DFT results

Compound	Case	Method	Remark	Highest occupied level of the slab's upper half (relative to vacuum) [eV]	Lowest unoccupied level of the slab's upper half (relative to vacuum) [eV]
diamond(100)-(2×1) with H on both atoms of every dimer, one each	1.01 nm² cell	r2SCAN+rVV10	-	-4.39	-0.44
initially bare amorphous InGaZnO₄ surface at an adsorbed HCl coverage of 3.4 nm⁻²	1.16 nm² cell	r2SCAN+rVV10	a rebuilt layer, which a real surface needn't reach; one patch of a glass that a learned potential made	-7.13	-4.95
initially clean α-Al₂O₃(11̄02) surface with 6.6 O atoms per nm² each replaced by 2 Cl	1.22 nm² cell	r2SCAN+rVV10	a rebuilt layer, which a real surface needn't reach	-8.26	-2.85
α-quartz SiO2(0001) with 9.7 F per nm², after adsorbing 1.4 HF per nm²	1.44 nm² cell	r2SCAN+rVV10	a rebuilt layer, which a real surface needn't reach	-8.18	-1.90
H-terminated Ge(111) (one H per top Ge atom) with 3.2 HCl per nm² adsorbed	1.25 nm² cell	HSE06//r2SCAN+rVV10	a rebuilt layer, which a real surface needn't reach; r2SCAN+rVV10 missed its lab check on level shifts	-5.31	-4.00
initially adsorbate-free β-Si₃N₄(0001) surface in a rearranged configuration, carrying adsorbed Cl at 12.0/nm²	1.50 nm² cell	r2SCAN+rVV10	a rebuilt layer, which a real surface needn't reach	-6.46	-3.89
bare 2×2-reconstructed Si(111) containing adatoms and rest atoms, following fluorine adsorption to 1.3 × 10¹⁴ cm⁻²	1.53 nm² cell	r2SCAN+rVV10	this method missed its lab check on level shifts	-5.29	-4.61
hydroxylated rutile SnO₂(110) with 4.7 terminal and 4.7 bridging OH per nm², after replacement of 2.3 OH per nm² by Br	1.29 nm² cell	r2SCAN+rVV10	sensitive to the slab's thickness	-7.32	-5.68